DFT results

When NaAg2 [Fd-3m, #227] (DFT-r2SCAN optimised crystal structure) is calculated with LAK, the average Fermi velocity is 10.8 ×10⁵ m/s.